Simulation summary

Compound  Space group  System  Method  Remark  Result
α-cristobalite SiO₂(101) surface with a single-silanol density of 4.9 nm⁻²  -  reaction O-Co(acac)2* + H2O → O-Co(OH)(acac)* + Hacac (co-reactant's ligand exchange; following O-H* + Co(acac)3 → O-Co(acac)2* + Hacac; the grafted Co is bonded to one O and one OH of the surface), 1.63 nm² surface cell  rev-vdW-DF2//r2SCAN+rVV10  r2SCAN+rVV10 missed its lab check on barriers; a lower path may exist; a spin crossing wasn't calculated; a structure isn't fully relaxed  transition-state energy (relative to the separated reactants) 0.14 eV
elementary step W(CH₃)Br₄* + H* → WBr₄* + CH₄* on W(110)  -  -  harmonic transition-state theory on RPBE//rev-vdW-DF2  the barrier may be far too high, as the path may not begin at the reactant's lowest pose; the path's real top is probably higher; only an estimate, as no saddle converged  log10 of the forward rate constant in s⁻¹ (200 °C, per site at unit coverages) 4.6; log10 of the forward rate constant in s⁻¹ (300 °C, per site at unit coverages) 6.2; log10 of the forward rate constant in s⁻¹ (400 °C, per site at unit coverages) 7.3; log10 of the backward rate constant in s⁻¹ (300 °C, per site at unit coverages) 1.3
clean InN(0001̄) surface with indium adatoms in a (2×2) arrangement  -  reaction C3H8(g) → CH(CH3)2* + H* (dissociative adsorption; CH(CH3)2 goes to the In adatom and H to the N rest atom) at an adatom and the nearest rest atom (bare In and bare N), 1.30 nm² surface cell  r2SCAN+rVV10  not checked against measurements  adsorption energy before reaction (negative if bound) -0.45 eV; reaction energy (from the separated reactants to the product) -2.29 eV
Al₃Ni₂  P3̄m1, no. 164  freestanding 0.42-nm-thick (101̄0)-oriented thin film, 4-atomic-layer slab with two Al-terminated surfaces  r²SCAN  -  density of states at the Fermi level 0.270 states/(eV atom)
BeSe  F-43m  in shear on (111) along [1-10], other stresses relaxed  r²SCAN  -  volume change (at 1.4% shear strain) 0.0 %; volume change (at 3.5% shear strain) 0.0 %; volume change (at 7% shear strain) 0.0 %; volume change (at 10.5% shear strain) 0.0 %; volume change (at 14% shear strain) -0.1 %; volume change (at 17.5% shear strain) -0.2 %
polar Pca2₁ phase of ZrO₂ with 6.25 cat.% Ge and 6.25 cat.% Sn  -  fully relaxed, one Zr₂₈Ge₂Sn₂O₆₄ special quasirandom structure (SQS), single-domain, x_1 along the long axis and x_3 along P, with P referenced to fluorite  LDA  not checked against measurements  elastic constant C44 78 GPa; elastic constant C55 62 GPa; elastic constant C66 106 GPa
hydrolytic cleavage of the zinc–selenium bond of the ZnSe model compound Zn(OH)(H₂O)₂-SeH by H2O in an aqueous medium  -  hydrolysis in pure water, 3 additional explicit water molecules  r2SCAN-D4/SMD//B3LYP-D4  this method missed its lab check; the metal has fewer neighbors than in many solids, so may react far more easily than its film; the metal may hold too few waters; ωB97M-V's barriers on metals are below measured ones  Gibbs energy barrier at 25 °C (largest rise from the reactants or any minimum reached first) 51.2 kJ/mol; log10 of the Eyring rate per bond in s⁻¹ (25 °C, in pure water) 3.8
Be/Zr co-doped rocksalt GaN with 8.33% Be and 8.33% Zr on the cation sites  -  fully relaxed, single Ga₄₀Be₄Zr₄N₄₈ SQS  LDA  not checked against measurements  lattice constant a 4.221 Å
amorphous InGaZnO4 (cooled at 3 K/ps)  -  O atom (bonded to 1 In and 2 Ga; 2.58 Å from the defect) at an O vacancy with one H 2.9 Å away (charge -1; as H on metal; the missing O was bonded to 3 In; the metals nearest to the vacant site are In at 1.9 Å, In at 1.9 Å, In at 2.0 Å, Zn at 2.9 Å and Ga at 3.5 Å)  HSE06 on r2SCAN geometries  such values missed their lab check; a learned potential made the glass; metals trap two of the electrons, and in HSE06 such forms are almost never as stable as charge +1; includes a lasting rearrangement of the glass  quadrupole coupling C_Q of ¹⁷O 6.34 MHz
C  Fd3̄m, no. 227  (O_C + B_C) complex, charge -2, C1 symmetry, atom: the defect's B, with 1 O and 3 C as neighbours  r²SCAN  -  on-site force constant (stiffest axis, with all other atoms held) 42.6 eV/Å²; on-site force constant (middle axis, with all other atoms held) 38.9 eV/Å²; on-site force constant (softest axis, with all other atoms held) 36.9 eV/Å²
amorphous GaZnO_x (Ga/Zn = 1/1)  -  O atom (neighbours Ga at 1.85 Å (which has 4 O), Zn at 1.93 Å (4 O), Zn at 2.09 Å (3 O), Zn at 2.13 Å (3 O); 3.22 Å from the defect) at an O vacancy (charge 0; the missing O was bonded to 1 Ga and 3 Zn; nearest metals Zn at 1.5 Å, Zn at 1.6 Å, Zn at 1.9 Å, Ga at 1.9 Å and Zn at 3.7 Å)  r2SCAN with a full core hole  such values missed their lab check; a learned potential made the glass  shift of the onset of the O K-edge absorption (relative to the same atom without the defect) 0.04 eV; shift of the centroid of the O K-edge absorption (relative to the same atom without the defect) 0.34 eV
amorphous In-Ga-Zn oxide (In:Ga:Zn = 5:1:6)  -  O atom (bonded to 1 In and 3 Zn at 1.95 to 2.29 Å), defect-free, quenched sample 5  LAK on r2SCAN geometries  such values missed their lab check; a learned potential made the glass  quadrupole coupling C_Q of ¹⁷O 3.54 MHz
hexagonal La₂O₃  P3̄m1, no. 164  N_O defect, spin magnetic moments of 0 and 1 μB in charge states +1 and 0, respectively, metastable in charge state 0  HISS  one charge is never the lowest (negative U); this method missed its lab check  transition level above valence band (+1/0) 4.91 eV; transition level below conduction band (+1/0) 0.98 eV
clean (110) face of SnO₂ in the tetragonal rutile structure  -  etch step *SnBr + HBr(g) → *SnBr-Br + H (on 1 O) (HBr splitting its H-Br bond; once the site has reacted with 1 HBr), 1.29 nm² surface cell  r2SCAN+rVV10  not checked against measurements; other bonds change too; sensitive to the slab's thickness; the product isn't quite the equation's  reaction energy (from the separated reactants to the product) -0.59 eV
the aqueous reaction H2O + Zr(OH)(OSiH3)3 → SiH3(OH) + Zr(OH)2(OSiH3)2  -  undissociated molecules at 1 mol/L in pure water, no explicit solvent  r2SCAN-D4/SMD//B3LYP-D4  checked against only a few measurements  Gibbs energy of reaction at 25 °C 18.4 kJ/mol
AlN (space group P63mc) with 1.39% Sn occupancy of the Al sites (6.7×10²⁰ Sn atoms per cm³)  -  periodically repeated neutral dopants, lattice constants fixed at the undoped r2SCAN values, no SOC  LAK on r2SCAN geometries  not checked against measurements  shift of the valence band edge on doping (aligned at the host's cores) -0.002 eV; spectral weight kept by the valence band edge 93 %; share of the valence band edge on Sn 0.9 %; spin splitting of the valence band edge (minority minus majority) 0.022 eV
Rh₂Si(100)  Pnma, no. 62  Co2Si-type structure, axes b < a < c, 16.4 Å slab, relaxed in the 1×1 cell, cut between atomic planes 0.72 Å apart, with Rh outermost on both sides, on one of the slab's two faces, for the Rh atom 1.67 Å below the outermost atom  r²SCAN  -  outward displacement from the bulk site 0.01 Å; lateral displacement from the bulk site 0.03 Å; Bader charge -0.48 e; shortest Rh-Si distance 2.41 Å
N dopant at the O site of amorphous In-Ga-O with cation ratio In:Ga = 1:5  -  mean over 5 sites with 4 Ga around the defect's anion, Fermi level at the conduction band minimum, against ½N2 and ½O2  HSE06  a learned potential made the glass; not checked against measurements, and a related check on crystals missed  formation energy (charge -1) 3.30 eV
ZrSiO₄  I4₁/amd, no. 141  (La_Zr + La_Zr) complex, charge +2, spin 2, about C2 symmetry, nucleus: O with 1 Si at 1.60 Å, 1 Zr at 2.15 Å and 1 La at 2.46 Å, 2.4 Å from the atom with the most spin, mean of 2 alike  HSE06  the defect's images may have set the spin's place  isotropic ¹⁷O hyperfine coupling a -1.71 MHz; axial ¹⁷O hyperfine coupling b (A∥ = a + 2b) -4.70 MHz; quadrupole coupling eQVzz/h of ¹⁷O 3.67 MHz; field-gradient asymmetry η 0.50; net spin on the atom (in its Voronoi cell) 0.104 electrons; net s spin on the atom (in its PAW sphere) 0.002 electrons
polar orthorhombic (Pca21) ZrO2 with N on 3.12% of the anion sites and compensating vacancies on 1.56% of the O sites  -  clamped to the polar phase's (111) plane at -2% biaxial strain, in its own lowest orientation, Zr32O61N2 cell  r2SCAN+rVV10  -  mean Bader charge of Zr 2.67 e; mean Bader charge of O -1.35 e; mean Bader charge of N -1.69 e
HfSiO₄  I4₁/amd, no. 141  Asᵢ defect  r2SCAN with HSE06 band edges  a lower state may be missing; an unsure finite-size correction; such peaks were too low in GaN  emission peak if radiative (hole capture at charge +2) 1.45 eV
amorphous Ga-Zn oxide (Ga:Zn = 2:1)  -  O atom (bonded to 3 Ga; 2.15 Å from the defect) at interstitial H (charge +1; as a hydroxyl; nearest metals Ga at 2.4 Å, Zn at 2.5 Å, Zn at 2.6 Å, Ga at 2.8 Å and Ga at 3.1 Å)  HSE06 on r2SCAN geometries  such values missed their lab check; a learned potential made the glass  quadrupole coupling C_Q of ¹⁷O 5.25 MHz
lone Mn atom adsorbed on Ir(111) with both in-plane lattice constants expanded by 3%  -  -  r2SCAN+rVV10  the program warned about an electronic state  distance to the nearest Ir atom (at the easiest hop's saddle) 2.45 Å; height above the clean surface's outermost atom (at the easiest hop's saddle) 1.94 Å; Bader charge (at the easiest hop's saddle) 0.81 e; magnitude of its Hirshfeld spin moment (at the easiest hop's saddle) 4.49 μB
reaction Ru(C2H5)Cp(CO)2* → Ru(C2H4)Cp(CO)2* + H* on Ru(10-15) precovered with 11.8 H per nm²  -  surface cell area 1.69 nm²  rev-vdW-DF2  this method missed its lab check on clean surfaces' barriers; the barrier may be too high, as the path starts above the reactants' lowest state; it binds differently on the clean surface  energy of the transition state less that on the clean surface, both relative to the gas 1.56 eV
H-Ge(100) surface (2×1, 1 H on each dimer atom)  -  etch step (*Ge)2(*GeH)Ge• + COF2(g) → (*Ge)2(*GeH)GeF + COF(g) (the dangling bond taking F from COF2), 1.28 nm² surface cell  transition-state theory on RPBE//r2SCAN+rVV10  r2SCAN+rVV10 missed its lab check on barriers; semilocal DFT tends to lower or remove radicals' barriers  log10 of the rate of crossing the barrier in s⁻¹ (from the gas at 1 Torr, per free site, 25 °C) -20.0; log10 of the rate of crossing the barrier in s⁻¹ (from the gas at 1 Torr, per free site, 250 °C) -10.2; log10 of the rate of crossing the barrier in s⁻¹ (from the gas at 1 Torr, per free site, 600 °C) -4.8
OsSi  Pm-3m  free-standing 0.57 nm diameter [100] nanowire, 6 atoms per repeat, as Os3Si3, 300 K, current along the wire  r²SCAN  not checked against measurements; magnetic here, unlike the bulk, perhaps spuriously; functionals differ widely on its moments; its moments gain little, and may vanish with more k-points  ballistic conductance 3.09 G₀; ballistic conductance per cross-sectional area 0.922 ×10¹⁵ S/m²; ratio to the bulk's ballistic conductance per area 2.13; ratio to the bulk's conductivity (at the same constant relaxation time) 1.02; share of the ballistic conductance in the majority spin channel 53 %
bare (100) surface of ZrN  -  ordered monolayer of the carboxylic acid C19H38O2 (R-COOH → RCOO* + ½ H2, R = octadecyl), areal density 3.82 nm⁻², 2-molecule supercell  optB88-vdW on rev-vdW-DF2 geometries  not checked against measurements; noisy by about 0.05 eV  work function of the uncoated surface 2.70 eV
wurtzite-type AlN with lithium substituted on 4.17% and silicon on 8.33% of the cation sites  -  zero pressure, single Al₄₂Si₄Li₂N₄₈ SQS realization, uniform (no nucleation or domain walls) switching through the layered hexagonal structure  r2SCAN+rVV10  -  mean travel of the anions relative to the cations 1.174 Å; effective charge of an anion over its travel -2.97 e
gas-phase addition WOF4 + SiH3N(CH3)2 → W(N(CH3)2)(SiH3O)F4  -  -  transition-state theory with Eckart tunneling on ωB97M-V//ωB97X-D3(BJ)  not checked against measurements; may be far slower at low pressure  log10 of the rate constant in cm³ molecule⁻¹ s⁻¹ (100 °C, high-pressure limit) -18.9; log10 of the rate constant in cm³ molecule⁻¹ s⁻¹ (200 °C, high-pressure limit) -18.3; log10 of the rate constant in cm³ molecule⁻¹ s⁻¹ (300 °C, high-pressure limit) -17.9; log10 of the rate constant in cm³ molecule⁻¹ s⁻¹ (400 °C, high-pressure limit) -17.6
gaseous Hf(NMe2)3(O2CH)  -  name: tris(dimethylamido)(formato)hafnium  PBE0-D3(BJ)//ωB97X-D3(BJ)  not checked against measurements  vertical ionization energy 7.47 eV; adiabatic ionization energy 6.76 eV
gaseous SiH3(CH2tBu)  -  name: (neopentyl)silane  G0W0@ωB97X-D3(BJ)//ωB97X-D3(BJ)  -  binding energy of occupied level 1 (counted from the highest, with levels of like energy grouped) 10.8 eV; binding energy of occupied level 2 (counted from the highest, with levels of like energy grouped) 11.6 eV; binding energy of occupied level 3 (counted from the highest, with levels of like energy grouped) 12.2 eV; binding energy of occupied level 4 (counted from the highest, with levels of like energy grouped) 12.4 eV; binding energy of occupied level 5 (counted from the highest, with levels of like energy grouped) 12.5 eV; binding energy of occupied level 6 (counted from the highest, with levels of like energy grouped) 13.2 eV
alpha-Al₂O₃  -  (Hᵢ + Hf_Al) complex, charge +1, spin 1/2, about C1 symmetry, nucleus: Hf with 1 H at 1.92 Å and 6 O at 1.99 to 2.11 Å, part of the defect, 1.92 Å from the atom with the most spin  DD-PBE0 on HSE06 geometries  this charge is never the stable one; the isotropic part lacks core polarization  isotropic ¹⁷⁷Hf hyperfine coupling a 55.6 MHz; axial ¹⁷⁷Hf hyperfine coupling b (A∥ = a + 2b) 15.7 MHz